Crystal; Symmetry; System; Method; Remark; Result
Ir(111) with an adatom; -; added Ir atom (originally bonded to 3 Ir) carrying 2 Cl and 3 CO, 1.59 nm² cell; r2SCAN+rVV10; a state may be metastable; "Bader charge of the Ir atom 0.71 e; combined Bader charge of the ligands -1.36 e; outward atomic displacement of Ir 0.63 Å; shortest Ir-surface bond distance, d_min 2.77 Å; number of bonds still linking the Ir atom to the surface 2"
ZnInGaO4; R3m, no. 160; substitutional Ir on the Ga site; r²SCAN; -; "iridium Bader net charge at a total defect charge of +3 2.08 e; iridium Bader net charge at a total defect charge of +2 1.92 e; iridium Bader net charge at a total defect charge of +1 1.69 e; iridium Bader net charge at a total defect charge of 0 1.36 e; iridium Bader net charge at a total defect charge of -1 0.95 e"